Relaxed structures from a DFT study of interstitial H in amorphous In-Si oxide (In:Si = 14:1)

They can include metastable forms and reference structures, such as a clean host or a free molecule. Learned potentials proposed many of the starting structures, and made any amorphous part.

A periodic cell (HIn56O92Si4, charge +1), relaxed in r2SCAN:
153
Lattice="12.5791 0 0 0 12.5791 0 0 0 12.5791" pbc="T T T"
O 2.861 4.856 0.043
Si 2.949 6.488 0.018
In 2.315 10.496 0.036
O 6.263 8.707 0.13
O 0.315 9.837 0.191
O 7.882 6.385 0.27
In 8.513 4.311 0.409
O 11.922 4.674 0.706
In 7.554 0.524 0.819
O 5.378 0.189 0.951
In 0.317 0.702 0.951
In 3.591 1.462 1.031
O 11.077 1.896 1.178
O 1.566 2.41 1.198
O 7.686 2.608 1.235
O 7.354 10.758 1.208
O 3.673 6.988 1.367
O 11.04 7.744 1.361
In 0.155 6.438 1.521
O 4.529 3.396 1.559
In 5.224 10.676 1.62
O 10.596 10.969 1.632
In 6.524 7.327 1.769
O 3.119 10.257 1.934
O 9.421 5.085 2.153
In 12.193 9.597 2.237
In 6.362 3.39 2.612
In 11.244 3.876 2.628
O 1.523 5.208 2.636
O 8.256 8.152 2.649
O 1.019 8.037 2.732
O 5.306 8.761 2.748
O 5.615 5.631 2.814
In 8.889 10.287 2.842
O 8.376 12.56 2.784
In 10.348 0.747 2.856
O 3.001 0.851 2.894
H 8.752 4.809 2.87
In 3.532 4.999 2.852
O 0.05 0.56 2.98
In 3.136 8.319 2.968
In 9.987 7.227 3.323
O 11.603 5.95 3.402
O 9.813 2.608 3.542
O 0.883 10.843 3.491
In 1.517 2.183 3.571
O 5.235 11.44 3.655
In 3.039 11.571 3.651
O 10.675 9.28 3.752
O 7.672 4.47 3.894
O 6.044 1.893 3.958
O 12.502 3.291 4.226
In 6.885 0.012 4.434
O 3.091 3.418 4.442
In 0.856 6.4 4.352
Si 0.138 11.994 4.432
O 3.032 6.673 4.467
O 7.688 10.46 4.617
O 11.084 12.301 4.587
In 5.696 9.547 4.687
O 3.361 9.721 4.652
In 6.425 5.83 4.854
O 1.375 0.379 5.088
In 8.747 3.199 5.207
O 9.696 7.532 5.495
O 5.611 7.616 5.499
O 0.361 8.082 5.634
In 4.983 2.444 5.656
O 9.939 4.935 5.736
In 11.104 9.224 5.825
O 0.069 10.9 5.85
In 1.762 9.733 5.924
O 8.369 0.233 6.011
O 4.985 4.691 5.994
In 11.68 3.769 6.216
O 0.499 5.379 6.162
O 5.605 0.444 6.306
O 7.082 3.028 6.445
In 2.317 3.969 6.35
In 10.483 0.355 6.503
O 10.192 2.346 6.467
Si 9.312 6.263 6.455
In 3.905 6.831 6.466
O 7.702 5.994 6.567
O 5.966 10.01 6.723
In 8.054 10.674 6.811
O 10.143 10.838 6.92
O 0.78 2.694 7.046
O 3.448 2.274 7.115
In 1.589 0.641 7.199
O 2.735 11.335 7.301
O 2.495 8.392 7.36
In 0.637 7.075 7.53
In 7.328 1.252 7.586
O 2.595 5.61 7.586
In 6.218 4.605 7.791
In 4.995 11.566 7.786
O 12.116 0.254 7.943
O 9.979 6.477 7.928
O 11.653 8.786 7.976
O 8.265 8.91 8.011
O 5.213 6.517 8.148
In 6.255 8.331 8.11
O 11.419 4.119 8.449
O 7.146 11.838 8.409
In 11.624 10.877 8.531
O 6.009 2.541 8.777
In 2.594 9.868 8.921
In 0.383 3.002 9.147
O 4.674 9.669 9.062
O 1.872 1.4 9.222
O 8.77 1.438 9.226
In 9.885 8.308 9.166
In 3.952 2.14 9.262
O 7.743 4.689 9.264
In 9.839 4.867 9.389
O 4.332 0.043 9.452
O 1.16 7.117 9.512
In 2.827 5.725 9.658
O 0.82 10.797 9.691
O 4.251 4.201 9.864
O 10.055 10.844 9.948
O 6.519 7.929 10.185
In 8.323 12.124 10.157
In 7.467 2.751 10.327
O 1.408 4.331 10.341
O 9.319 6.576 10.545
In 0.954 0.163 10.57
In 7.155 6.143 10.776
O 11.102 8.555 10.99
In 4.805 8.836 11.021
O 2.559 9.2 10.952
O 12.437 2.222 11.063
In 0.575 8.398 11.059
O 6.922 10.814 11.172
O 6.929 0.991 11.329
O 9.417 3.477 11.272
O 3.88 6.824 11.287
In 5.167 12.451 11.328
O 4.053 1.886 11.57
In 10.511 1.657 11.726
O 6.63 4.289 11.721
O 11.906 12.414 11.84
In 4.606 3.869 11.939
In 10.68 10.707 12.048
O 9.243 0.019 12.116
O 4.41 10.635 12.146
O 8.901 9.36 12.235
In 0.933 3.781 12.286
In 9.755 7.471 12.389
Si 7.385 9.867 12.389
O 2.05 12.562 12.436
O 1.4 6.986 12.454

A periodic cell (HIn56O92Si4, charge +1), relaxed in HSE06:
153
Lattice="12.5791 0 0 0 12.5791 0 0 0 12.5791" pbc="T T T"
O 2.853 4.853 0.037
Si 2.929 6.483 0.021
In 2.308 10.489 0.041
O 6.259 8.721 0.133
O 0.327 9.809 0.185
O 7.889 6.386 0.258
In 8.482 4.309 0.412
O 11.951 4.66 0.745
In 7.544 0.534 0.82
O 5.379 0.175 0.96
In 0.325 0.705 0.979
In 3.597 1.464 1.056
O 11.081 1.888 1.198
O 1.574 2.401 1.195
O 7.649 2.617 1.236
O 7.358 10.755 1.212
O 11.039 7.716 1.337
O 3.649 6.994 1.362
In 0.163 6.438 1.535
O 4.522 3.399 1.582
In 5.232 10.665 1.615
O 10.576 10.911 1.609
In 6.537 7.343 1.768
O 3.136 10.238 1.92
O 9.417 5.07 2.139
In 12.191 9.588 2.22
In 6.348 3.374 2.634
In 11.252 3.894 2.645
O 1.542 5.239 2.652
O 1.015 8.042 2.74
O 8.265 8.147 2.651
O 5.307 8.763 2.743
O 5.616 5.645 2.797
In 8.892 10.285 2.842
O 8.381 12.569 2.781
O 2.984 0.843 2.9
In 10.336 0.78 2.875
H 8.759 4.795 2.852
In 3.537 5.005 2.878
O 0.041 0.601 2.996
In 3.135 8.309 2.97
In 10.003 7.243 3.309
O 11.607 5.964 3.404
O 0.881 10.889 3.409
O 9.814 2.636 3.532
In 1.521 2.179 3.606
In 3.038 11.553 3.614
O 10.684 9.274 3.744
O 5.236 11.429 3.654
O 7.658 4.456 3.887
O 6.024 1.879 3.976
O 12.516 3.309 4.229
In 6.882 0.006 4.439
In 0.86 6.396 4.364
Si 0.141 11.998 4.398
O 3.076 3.433 4.461
O 3.031 6.681 4.485
O 3.343 9.73 4.637
O 7.685 10.46 4.612
O 11.079 12.277 4.553
In 5.7 9.548 4.683
In 6.433 5.837 4.825
O 1.352 0.385 5.096
In 8.769 3.221 5.203
O 5.603 7.609 5.438
O 9.738 7.52 5.49
O 0.386 8.079 5.648
In 5.001 2.447 5.681
O 9.984 4.922 5.729
In 11.133 9.225 5.811
O 0.088 10.872 5.775
In 1.784 9.738 5.939
O 8.36 0.21 6.018
O 5.029 4.681 5.973
In 11.704 3.749 6.226
O 0.523 5.378 6.184
O 5.613 0.446 6.325
O 10.222 2.316 6.402
O 7.119 3.011 6.439
In 2.33 3.976 6.375
Si 9.348 6.248 6.433
In 10.477 0.329 6.459
O 7.743 5.97 6.512
In 3.943 6.826 6.468
O 5.973 9.998 6.73
In 8.061 10.664 6.817
O 10.147 10.818 6.9
O 3.462 2.293 7.118
O 0.8 2.703 7.074
In 1.558 0.626 7.207
O 2.738 11.344 7.308
O 2.51 8.411 7.378
In 0.681 7.09 7.523
In 7.324 1.246 7.586
O 2.64 5.62 7.602
In 6.298 4.622 7.736
In 5.013 11.567 7.795
O 12.097 0.221 7.876
O 9.988 6.448 7.918
O 11.655 8.803 7.969
O 5.305 6.524 8.082
O 8.271 8.916 8.052
In 6.261 8.365 8.162
O 7.159 11.83 8.407
O 11.373 4.04 8.459
In 11.6 10.883 8.546
O 6.002 2.592 8.758
In 2.591 9.898 8.927
In 9.913 8.258 9.13
O 4.668 9.685 9.081
O 1.855 1.384 9.229
O 8.72 1.456 9.218
In 3.955 2.143 9.248
In 0.367 2.984 9.165
O 7.754 4.699 9.27
O 4.373 0.071 9.448
In 9.839 4.85 9.398
O 1.127 7.105 9.51
In 2.757 5.694 9.691
O 0.821 10.849 9.662
O 4.151 4.165 9.915
O 10.073 10.942 9.974
O 6.468 7.904 10.212
In 8.311 12.154 10.164
In 7.443 2.76 10.322
O 1.312 4.349 10.364
O 9.332 6.566 10.537
In 0.95 0.167 10.607
In 7.17 6.142 10.776
O 2.53 9.216 10.939
O 11.094 8.566 10.952
In 4.775 8.832 11.034
O 12.425 2.201 11.071
In 0.563 8.383 11.067
O 6.926 10.838 11.183
O 6.913 1.005 11.333
O 9.397 3.468 11.295
O 3.83 6.833 11.277
In 5.16 12.458 11.34
O 4.055 1.868 11.606
O 6.605 4.299 11.706
In 10.514 1.67 11.768
O 11.915 12.415 11.89
In 4.592 3.852 11.954
In 10.654 10.738 12.046
O 9.23 0.057 12.125
O 4.402 10.635 12.139
O 8.89 9.364 12.212
In 0.928 3.767 12.306
In 9.755 7.491 12.366
Si 7.381 9.878 12.388
O 1.379 6.971 12.454
O 2.039 12.544 12.455

A periodic cell (HIn56O92Si4, charge +1), relaxed in r2SCAN:
153
Lattice="12.5791 0 0 0 12.5791 0 0 0 12.5791" pbc="T T T"
In 9.721 7.192 0.017
In 2.336 10.474 0.012
O 2.956 4.918 0.065
O 6.216 8.835 0.215
O 0.346 9.815 0.166
O 7.521 6.38 0.266
In 8.419 4.295 0.392
O 12.148 4.774 0.596
In 7.583 0.536 0.792
O 5.425 0.147 0.949
In 0.27 0.687 0.926
In 3.584 1.392 1.041
O 11.106 1.97 1.132
O 1.585 2.382 1.191
O 7.606 2.6 1.205
O 3.847 7.157 1.24
O 7.498 10.745 1.322
O 9.721 5.447 1.442
O 4.507 3.307 1.549
In 0.203 6.543 1.482
O 11.062 7.878 1.46
In 6.131 7.185 1.63
In 5.29 10.628 1.582
O 10.711 11.009 1.587
O 3.176 10.228 1.904
In 12.221 9.622 2.232
In 11.221 4.072 2.411
In 6.336 3.387 2.623
O 1.543 5.307 2.625
O 8.461 0.182 2.825
O 1.054 8.084 2.75
O 5.346 8.737 2.803
O 2.98 0.838 2.921
In 3.472 4.845 2.884
O 5.428 5.546 2.856
H 8.053 6.097 2.925
In 9.101 10.704 2.937
O 0.008 0.583 2.964
In 10.414 1.082 2.972
In 3.168 8.304 2.988
O 7.93 7.061 3.106
O 9.71 2.945 3.321
O 11.608 5.992 3.393
In 10.04 7.3 3.406
O 0.892 10.887 3.464
In 1.456 2.169 3.564
O 5.271 11.43 3.625
In 3.07 11.544 3.604
O 7.593 4.532 3.831
O 10.592 9.348 3.773
O 5.997 1.885 3.958
O 12.412 3.312 4.076
In 6.865 0.038 4.447
In 0.865 6.43 4.354
Si 0.1 12.011 4.405
O 3.029 3.39 4.452
O 3.02 6.713 4.502
O 11.017 12.29 4.53
O 7.747 10.465 4.56
In 5.725 9.573 4.689
O 3.364 9.741 4.652
In 6.442 5.95 4.795
O 1.266 0.442 5.094
In 8.734 3.362 5.114
O 9.745 7.579 5.571
O 5.606 7.67 5.572
O 0.34 8.105 5.634
In 5.005 2.477 5.676
O 9.946 4.995 5.794
O 0.038 10.909 5.803
In 11.101 9.247 5.883
In 1.753 9.754 5.913
O 8.363 0.18 6.02
O 5.002 4.716 5.969
O 10.231 2.309 6.135
In 11.685 3.778 6.127
O 0.497 5.388 6.15
O 5.61 0.456 6.302
O 7.131 3.029 6.412
In 2.312 3.974 6.364
In 10.474 0.351 6.502
Si 9.318 6.315 6.526
In 3.905 6.835 6.477
O 7.704 6.052 6.566
O 6.012 10.049 6.701
In 8.071 10.674 6.835
O 0.757 2.704 7.012
O 10.152 10.854 6.956
O 3.448 2.289 7.103
In 1.56 0.647 7.187
O 2.721 11.353 7.262
O 2.473 8.414 7.364
In 0.636 7.096 7.537
In 7.341 1.244 7.564
O 2.591 5.619 7.576
In 6.266 4.625 7.73
In 5.012 11.578 7.778
O 12.08 0.259 7.939
O 9.967 6.503 8.013
O 11.661 8.795 8.028
O 8.289 8.9 8.02
In 6.277 8.319 8.081
O 5.212 6.508 8.173
O 11.331 4.019 8.409
O 7.144 11.833 8.436
In 11.616 10.884 8.575
O 6.015 2.53 8.723
In 2.61 9.908 8.902
O 4.696 9.689 9.01
In 0.358 3.006 9.124
O 1.862 1.404 9.192
O 8.811 1.397 9.169
In 3.952 2.142 9.237
O 7.747 4.699 9.226
In 9.87 8.32 9.284
O 4.317 0.043 9.433
In 9.848 4.863 9.449
O 1.159 7.054 9.516
In 2.882 5.716 9.634
O 0.837 10.83 9.678
O 4.267 4.167 9.882
O 10.036 10.731 9.98
O 6.556 7.971 10.179
In 8.344 12.108 10.17
In 7.492 2.735 10.26
O 1.472 4.291 10.295
In 0.967 0.185 10.58
In 7.085 6.127 10.741
O 9.274 6.512 10.661
O 2.581 9.202 10.904
In 0.597 8.373 11.025
In 4.859 8.896 10.985
O 12.469 2.203 11.052
O 11.118 8.457 11.069
O 9.396 3.432 11.233
O 3.95 6.844 11.209
O 6.94 0.984 11.282
O 7.043 10.797 11.273
In 5.177 12.477 11.309
O 4.027 1.839 11.572
O 6.629 4.211 11.64
In 10.519 1.651 11.697
O 11.886 12.378 11.801
In 4.628 3.805 11.951
O 9.254 0.02 12.116
In 10.737 10.574 12.053
O 4.41 10.677 12.09
In 1.06 3.752 12.247
O 8.944 9.18 12.384
Si 3.051 6.547 12.547
O 1.516 7.075 12.47
Si 7.486 9.843 12.492
O 2.032 12.541 12.462

A periodic cell (HIn56O92Si4, charge +1), relaxed in HSE06:
153
Lattice="12.5791 0 0 0 12.5791 0 0 0 12.5791" pbc="T T T"
In 9.688 7.177 0.041
In 2.328 10.473 0.015
O 2.953 4.912 0.059
O 6.208 8.843 0.215
O 0.353 9.795 0.165
O 7.501 6.369 0.271
In 8.398 4.275 0.384
O 12.171 4.765 0.65
In 7.568 0.541 0.785
In 0.275 0.694 0.94
O 5.425 0.131 0.957
In 3.586 1.395 1.065
O 11.107 1.963 1.142
O 1.589 2.375 1.185
O 7.579 2.601 1.211
O 3.84 7.167 1.222
O 7.502 10.728 1.327
O 9.708 5.418 1.41
In 0.21 6.547 1.501
O 11.058 7.855 1.452
O 4.503 3.306 1.569
In 6.114 7.188 1.622
In 5.298 10.617 1.577
O 10.687 10.959 1.567
O 3.191 10.213 1.888
In 12.215 9.617 2.219
In 11.221 4.085 2.432
In 6.324 3.362 2.643
O 1.579 5.357 2.635
O 8.461 0.178 2.818
O 5.427 5.55 2.843
H 8.102 6.102 2.85
O 1.05 8.095 2.757
O 5.342 8.736 2.794
O 2.958 0.828 2.924
In 3.481 4.84 2.915
In 9.096 10.707 2.933
O 12.575 0.616 2.969
In 10.402 1.088 2.965
In 3.166 8.294 2.99
O 7.97 7.046 3.082
O 9.73 2.949 3.326
O 11.614 6.007 3.395
In 10.059 7.319 3.418
O 0.886 10.928 3.396
In 1.454 2.165 3.593
O 5.272 11.416 3.627
In 3.071 11.528 3.567
O 7.582 4.5 3.83
O 10.588 9.35 3.77
O 5.979 1.871 3.981
O 12.44 3.348 4.083
In 0.872 6.426 4.369
Si 0.1 12.018 4.375
In 6.859 0.031 4.457
O 3.009 3.407 4.466
O 3.015 6.731 4.527
O 11.013 12.278 4.497
O 3.344 9.751 4.633
O 7.743 10.47 4.559
In 5.733 9.57 4.684
In 6.468 5.952 4.759
O 1.234 0.455 5.102
In 8.763 3.377 5.114
O 5.607 7.657 5.497
O 9.785 7.574 5.578
O 0.356 8.105 5.646
In 5.035 2.483 5.709
O 0.056 10.89 5.742
O 9.991 4.988 5.797
O 5.053 4.709 5.947
In 11.125 9.255 5.874
In 1.77 9.758 5.921
O 8.356 0.17 6.026
O 10.259 2.297 6.098
In 11.71 3.765 6.137
O 0.522 5.392 6.172
O 5.623 0.456 6.324
O 7.173 3.017 6.41
In 2.323 3.981 6.385
In 10.466 0.336 6.456
O 7.748 6.03 6.516
Si 9.354 6.305 6.518
In 3.952 6.824 6.472
O 6.018 10.03 6.709
In 8.075 10.668 6.844
O 10.152 10.844 6.931
O 0.774 2.717 7.04
O 3.466 2.314 7.101
In 1.521 0.631 7.195
O 2.718 11.364 7.265
O 2.479 8.435 7.378
In 0.672 7.115 7.529
In 7.342 1.241 7.569
O 2.645 5.625 7.588
In 6.344 4.649 7.681
In 5.03 11.577 7.787
O 12.055 0.239 7.882
O 9.966 6.491 8.018
O 11.66 8.818 8.019
O 5.303 6.524 8.108
In 6.284 8.356 8.138
O 8.294 8.912 8.065
O 11.303 3.978 8.429
O 7.155 11.825 8.433
In 11.596 10.896 8.58
O 6.015 2.576 8.704
In 2.602 9.935 8.903
O 4.686 9.707 9.03
In 0.34 2.994 9.141
O 1.846 1.394 9.193
O 8.766 1.404 9.172
In 3.957 2.143 9.213
O 7.755 4.712 9.236
In 9.898 8.303 9.267
O 4.353 0.072 9.425
In 9.847 4.855 9.461
O 1.131 7.046 9.509
O 0.838 10.887 9.642
In 2.812 5.682 9.662
O 4.173 4.129 9.925
O 10.045 10.794 9.993
O 6.504 7.947 10.209
In 8.333 12.123 10.18
In 7.47 2.737 10.255
O 1.379 4.311 10.324
In 0.96 0.192 10.606
In 7.103 6.126 10.747
O 9.291 6.505 10.677
O 2.549 9.223 10.894
In 0.594 8.353 11.033
O 11.126 8.495 11.032
In 4.824 8.893 10.997
O 12.454 2.185 11.058
O 9.377 3.416 11.24
O 3.894 6.85 11.19
O 6.915 0.99 11.281
O 7.056 10.806 11.286
In 5.159 12.485 11.32
O 4.026 1.821 11.61
O 6.606 4.213 11.627
In 10.518 1.655 11.726
O 11.888 12.374 11.837
In 4.616 3.785 11.961
In 10.742 10.566 12.041
O 9.233 0.06 12.118
O 4.401 10.678 12.08
In 1.048 3.745 12.269
O 8.934 9.161 12.374
Si 3.036 6.539 12.546
O 1.499 7.058 12.473
Si 7.487 9.839 12.492
O 2.018 12.528 12.472

A periodic cell (HIn56O92Si4, charge +1), relaxed in r2SCAN:
153
Lattice="12.5791 0 0 0 12.5791 0 0 0 12.5791" pbc="T T T"
O 2.931 4.867 0.01
Si 2.998 6.504 0.006
In 2.315 10.485 0.024
In 9.631 7.263 0.09
O 6.207 8.747 0.172
O 0.336 9.828 0.205
H 11.351 4.755 0.266
O 7.623 6.31 0.336
In 8.435 4.22 0.369
O 12.284 4.661 0.564
In 7.56 0.501 0.804
O 5.383 0.168 0.938
In 0.309 0.692 0.941
In 3.642 1.46 1.084
O 11.092 1.949 1.163
O 1.61 2.383 1.191
O 9.971 5.223 1.204
O 7.388 10.752 1.202
O 7.62 2.574 1.254
O 3.715 6.995 1.362
O 11.112 7.826 1.416
In 0.2 6.526 1.529
O 4.559 3.397 1.568
In 5.243 10.636 1.588
O 10.594 10.937 1.614
In 6.447 7.292 1.797
O 3.135 10.233 1.923
In 12.194 9.621 2.257
In 11.145 3.943 2.594
O 1.496 5.251 2.641
O 8.304 8.111 2.553
In 6.404 3.482 2.66
O 1.028 8.065 2.794
O 5.309 8.75 2.786
In 8.9 10.305 2.831
O 8.402 12.575 2.783
In 10.342 0.836 2.887
O 2.991 0.856 2.93
In 3.5 4.975 2.879
O 5.532 5.617 2.901
O 0.019 0.565 2.965
In 3.148 8.305 2.985
O 9.69 2.716 3.436
O 11.534 5.939 3.384
In 9.993 7.299 3.418
O 0.886 10.867 3.508
In 1.471 2.181 3.58
O 5.247 11.44 3.621
In 3.05 11.556 3.626
O 7.737 4.647 3.846
O 10.672 9.321 3.81
O 6.073 1.941 3.967
O 12.422 3.299 4.157
In 6.885 0.025 4.41
O 3.042 3.424 4.435
In 0.825 6.408 4.368
Si 0.117 12.011 4.444
O 3.001 6.68 4.485
O 7.689 10.445 4.601
O 11.066 12.34 4.597
In 5.691 9.565 4.7
O 3.358 9.728 4.66
In 6.425 5.846 4.905
O 1.324 0.424 5.091
In 8.713 3.321 5.168
O 5.598 7.633 5.533
O 9.675 7.573 5.572
In 4.989 2.455 5.664
O 0.331 8.083 5.657
O 9.916 4.992 5.829
In 11.092 9.243 5.89
In 1.744 9.736 5.918
O 0.059 10.922 5.861
O 8.356 0.2 5.997
O 4.966 4.696 6.023
In 11.655 3.783 6.202
O 0.469 5.379 6.16
O 5.592 0.442 6.278
O 10.168 2.358 6.341
O 7.08 3.055 6.438
In 2.307 3.971 6.354
In 10.454 0.375 6.524
In 3.878 6.857 6.464
O 7.667 6.057 6.647
Si 9.28 6.314 6.551
O 5.969 10.012 6.724
In 8.049 10.661 6.815
O 0.757 2.684 6.998
O 10.134 10.862 6.952
O 3.446 2.295 7.115
In 1.564 0.622 7.191
O 2.731 11.339 7.28
O 2.464 8.405 7.372
In 7.323 1.238 7.542
O 2.568 5.625 7.558
In 0.619 7.077 7.56
In 6.157 4.595 7.845
In 4.996 11.571 7.784
O 12.081 0.276 7.965
O 9.949 6.522 8.027
O 11.644 8.791 8.026
O 8.269 8.915 8.049
In 6.263 8.311 8.106
O 5.136 6.533 8.187
O 7.123 11.83 8.404
O 11.392 4.104 8.453
In 11.607 10.885 8.556
O 6.009 2.491 8.75
In 2.6 9.891 8.916
O 4.679 9.675 9.048
In 0.358 2.963 9.095
O 1.865 1.375 9.194
O 8.795 1.362 9.155
O 7.74 4.685 9.248
In 3.937 2.15 9.256
In 9.857 8.343 9.306
O 4.307 0.046 9.447
In 9.838 4.879 9.442
O 1.167 7.04 9.537
In 2.931 5.743 9.607
O 0.821 10.812 9.674
O 4.365 4.216 9.837
O 10.032 10.758 9.967
In 8.316 12.082 10.149
O 1.579 4.214 10.204
O 6.532 7.92 10.188
In 7.513 2.7 10.252
In 0.956 0.152 10.573
O 9.3 6.515 10.701
In 7.135 6.121 10.788
O 2.553 9.194 10.928
O 12.476 2.192 11.043
In 0.578 8.367 11.048
In 4.825 8.856 11.006
O 11.113 8.508 11.068
O 9.434 3.388 11.204
O 6.947 10.769 11.176
O 6.925 0.972 11.301
O 3.919 6.842 11.272
In 5.154 12.46 11.315
O 3.995 1.903 11.579
O 6.67 4.195 11.649
In 10.525 1.604 11.709
O 11.884 12.38 11.835
In 4.671 3.842 11.943
In 1.21 3.618 12.132
In 10.703 10.586 12.059
O 4.396 10.652 12.118
O 9.234 12.571 12.105
O 8.888 9.22 12.255
Si 7.405 9.822 12.398
O 2.039 12.552 12.437
O 1.456 7.014 12.471

A periodic cell (HIn56O92Si4, charge +1), relaxed in HSE06:
153
Lattice="12.5791 0 0 0 12.5791 0 0 0 12.5791" pbc="T T T"
Si 2.962 6.477 0.02
In 2.315 10.468 0.039
O 2.9 4.846 0.069
O 6.187 8.79 0.169
O 0.355 9.79 0.199
In 8.346 4.245 0.297
O 7.572 6.321 0.286
H 10.803 5.005 0.633
In 7.556 0.525 0.79
O 12.182 4.595 0.818
O 9.91 5.383 0.914
O 5.41 0.149 0.952
In 0.319 0.662 0.978
In 3.65 1.437 1.103
O 11.114 1.859 1.177
O 1.619 2.349 1.242
O 7.398 10.757 1.206
O 7.639 2.609 1.256
O 3.674 7.015 1.352
O 11.109 7.806 1.402
O 4.552 3.374 1.587
In 0.2 6.496 1.552
In 5.253 10.624 1.582
O 10.576 10.882 1.582
In 6.456 7.308 1.767
O 3.16 10.199 1.913
In 12.19 9.597 2.23
O 8.3 8.092 2.565
In 6.387 3.458 2.659
In 11.473 3.859 2.698
O 1.518 5.26 2.709
O 8.404 0.032 2.77
O 1.023 8.046 2.804
O 5.311 8.736 2.772
In 8.902 10.297 2.818
In 10.33 0.863 2.897
In 3.511 4.963 2.915
O 5.532 5.615 2.858
O 0.05 0.617 3.005
O 3.054 0.814 2.954
In 3.149 8.279 2.998
O 9.852 2.805 3.396
O 11.527 5.915 3.381
In 10.02 7.314 3.38
O 0.884 10.905 3.412
O 5.259 11.407 3.624
In 3.059 11.507 3.6
In 1.574 2.11 3.653
O 7.74 4.621 3.795
O 10.677 9.318 3.788
O 6.065 1.923 3.962
O 0.038 3.291 4.32
In 6.879 0.017 4.4
In 0.83 6.409 4.4
Si 0.132 12.011 4.402
O 3.097 3.419 4.475
O 3.007 6.677 4.524
O 11.069 12.308 4.546
O 7.697 10.442 4.583
In 5.715 9.546 4.684
O 3.344 9.717 4.651
In 6.457 5.865 4.826
O 1.333 0.395 5.118
In 8.792 3.36 5.106
O 5.603 7.614 5.461
O 9.743 7.556 5.541
In 5.004 2.465 5.66
O 0.35 8.091 5.663
O 10.011 4.973 5.811
O 0.078 10.887 5.777
In 11.119 9.257 5.857
In 1.771 9.74 5.941
O 8.355 0.174 5.98
O 5.052 4.69 5.965
O 10.216 2.321 6.24
O 0.494 5.399 6.217
O 5.605 0.454 6.282
In 11.691 3.758 6.301
O 7.169 3.035 6.375
In 2.305 3.97 6.376
In 10.455 0.343 6.464
O 7.753 6.007 6.539
Si 9.356 6.294 6.503
In 3.943 6.811 6.48
O 5.97 10.002 6.718
In 8.055 10.657 6.803
O 10.139 10.843 6.922
O 3.45 2.287 7.092
O 0.788 2.712 7.114
In 1.543 0.622 7.223
O 2.728 11.345 7.298
O 2.478 8.407 7.387
In 7.327 1.242 7.507
O 2.647 5.598 7.602
In 0.638 7.119 7.552
In 6.33 4.625 7.701
In 5.008 11.574 7.774
O 12.068 0.241 7.887
O 9.991 6.5 7.991
O 11.644 8.818 8.012
O 5.304 6.519 8.102
O 8.266 8.919 8.056
In 6.257 8.368 8.157
O 7.135 11.825 8.379
O 11.329 3.995 8.503
In 11.595 10.897 8.56
O 6.007 2.588 8.678
In 2.585 9.9 8.922
O 8.736 1.381 9.122
O 4.659 9.696 9.063
O 1.856 1.374 9.233
In 3.959 2.142 9.206
In 0.357 2.973 9.196
O 7.756 4.705 9.243
In 9.875 8.325 9.246
O 4.376 0.085 9.424
In 9.833 4.892 9.453
O 1.117 7.07 9.527
In 2.771 5.682 9.682
O 0.826 10.86 9.651
O 4.138 4.128 9.927
O 10.032 10.816 9.961
In 8.302 12.117 10.132
In 7.477 2.713 10.215
O 6.458 7.933 10.217
O 1.327 4.338 10.374
In 0.966 0.154 10.623
O 9.255 6.567 10.619
In 7.095 6.134 10.749
O 2.525 9.196 10.927
O 11.09 8.52 11.042
In 4.766 8.851 11.023
O 12.471 2.164 11.107
In 0.558 8.352 11.08
O 9.386 3.368 11.206
O 6.941 10.822 11.182
O 6.915 1.002 11.293
O 3.845 6.817 11.264
In 5.154 12.472 11.322
O 4.021 1.831 11.63
O 6.589 4.208 11.589
In 10.526 1.62 11.753
O 11.895 12.36 11.863
In 4.605 3.798 11.96
In 10.666 10.632 12.039
O 9.221 0.023 12.087
O 4.379 10.666 12.106
O 8.861 9.255 12.219
In 1.07 3.677 12.297
Si 7.385 9.857 12.388
O 1.408 6.957 12.464
O 2.025 12.521 12.476
In 9.658 7.349 12.55
